Computed values

| crystal | symmetry | case | functional | density of states within about 0.4 eV of the Fermi level [states/eV per atom] |
|---|---|---|---|---|
| Mg2Sc6C (magnesium scandium carbide) | Fm-3m | N_C, 1 in every 4 substituted | r2SCAN | 0.970 |